DFT results

crystal; space group; case; functional; remark; result
tetragonal SrGa₆; P4/mmm; -; r²SCAN; -; energy of formation -0.30 eV/atom
hexagonal dihafnium sulfide; P6₃/mmc; substitutional Nb on the Hf site, 1 in 16; rMS-RPBEl; doubtful: it includes the strain energy of another functional's geometry; substitution energy 0.96 eV
cubic Sr₆ZrO₈; Fm-3m; -; MACE-MPA-0 (machine-learned potential); -; bulk modulus 79 GPa
orthorhombic Fe₆In₂SnPb₃; Imm2; -; PET-OMat-S (machine-learned potential); not the ground state; energy of formation 0.20 eV/atom
Mg2ScPd; Cmcm; -; GGA-PBEsol; -; density of states within about 0.4 eV of the Fermi level 0.641 states/eV per atom
hexagonal SrTa₄O₁₁; P6₃22; substitutional Cr on the Ta site (site 1 of 2), 1 in 8; HSE06; -; "lattice constant a 6.222 Å; lattice constant c 12.14 Å; mean distance from the doped site to its 6 nearest neighbours 1.852 Å; change in volume per atom -2.495 %"
rhombohedral ScHfP₂; R-3m; -; PET-MAD-S 1.6 (machine-learned potential); without LO-TO splitting; top optical phonon 351 cm-1
tetragonal YZr₂N₃; I4/mmm; (001)-oriented surface, 13.9 Å film; r²SCAN; doubtful; work function 2.17 eV
tetragonal MnAlSi; P4/nmm; (001)-oriented surface, 17.1 Å film; v2-sregTM; -; "density of states within about 0.2 eV of the Fermi level 0.372 states/eV per atom; spin polarisation near the Fermi level -19.57 %; largest spin moment on one atom 1.824 μB"
monoclinic Tl₂ReCl₂Br₄; C2/m; (001)-oriented surface, 11.8 Å film; HSE06; not the ground state; electron affinity 4.29 eV
tetragonal ScZrAl; I4mm; substitutional Hf on the Zr site, 1 in 9; r2SCAN+SOC; -; substitution energy 0.10 eV
orthorhombic Ba₄BiI₅; Immm; (100)-oriented surface, 10.3 Å film; HSE06; -; calculated band gap 1.42 eV
monoclinic Sn₂Te₅; C2/m; (010)-oriented surface, 8.6 Å film; PET-MAD-S 1.6 (machine-learned potential); -; surface energy 0.30 J/m2
rhombohedral Pt₂Sn₃; R-3c; -; r2SCAN+SOC; -; density of states within about 0.4 eV of the Fermi level 0.382 states/eV per atom
cubic V₃Ga₂N; P4₁32; substitutional F on the N site, 1 in 4; PET-MAD-S 1.6 (machine-learned potential); -; substitution energy 0.40 eV
tetragonal La₂Pt₄Al₃Sn; P-4m2; -; r2SCAN-L; doubtful: it includes the strain energy of another functional's geometry; energy of formation -1.09 eV/atom
trigonal RuRhCo; P3m1; substitutional Pd on the Rh site, 1 in 9; PET-OMat-S (machine-learned potential); -; substitution energy 0.25 eV
tetragonal LaScZn₂; P4/mmm; substitutional Ca on the La site, 1 in 8; r2SCAN+D3(BJ)-ATM; -; density of states within about 0.4 eV of the Fermi level 0.814 states/eV per atom
cubic TaRhCoZn; F-43m; (110)-oriented surface, 8.5 Å film; LDA; -; net moment 0.00 μB/atom
tetragonal KNa₂NiO₂; I4/mmm; -; HSE06; -; largest spin moment on one atom 0.915 μB
rhombohedral Cd₃HgZn₃S₇; R3m; neutral S monovacancy (site 3 of 7), 42-atom cell; r²SCAN; -; "mean outward shift of the defect site's first shell of neighbours -0.430 Å; largest shift of a host atom 1.159 Å"
Cs2SrSn2S4; C2/m; -; GGA-PBEsol; without LO-TO splitting; top optical phonon 291 cm-1
monoclinic Sr₂LuBiO₆; P2₁/c; (010)-oriented surface, 5.9 Å film; r2SCAN+D4; -; electron affinity 3.61 eV
orthorhombic Ca₄Cu₃Al; Pmm2; substitutional Ag on the Cu site (site 1 of 3), 1 in 12; rev-vdW-DF2; doubtful: it includes the strain energy of another functional's geometry; substitution energy -0.26 eV
ScGeTaO6; P42nm; (100) surface, 4.6 Å film; HSE06; -; electron affinity 3.60 eV
BaSr4Ta4O15; P3m1; -; HSE06; -; volume 13.6 Å³/atom
triclinic Sr₂ZrTaO₆; P-1; -; r²SCAN; -; "lattice constant a 5.746 Å; lattice constant b 5.749 Å; lattice constant c 5.758 Å"
Mg2ZrTiN4; P2/m; P substituting for N (next to 3 Mg, 1 Ti and 2 Zr), 1 in 16; AM05; doubtful: it includes the strain energy of another functional's geometry; substitution energy 3.83 eV
tetragonal AgZnTe₂; I-42d; (110)-oriented surface, 4.4 Å film; HSE06; -; work function 5.94 eV
tetragonal LaCoIn₅; P4/mmm; substitutional Y on the La site, 1 in 4; GGA-PBEsol; -; substitution energy 0.12 eV
triclinic Mg₂Ag₄Ga₂OF₁₃; P1; close pair; PBE0; doubtful; calculated widest gap near the Fermi level 1.976 eV
cubic BeZn₃Te₄; P-43m; -; r²SCAN; -; volume 26.8 Å³/atom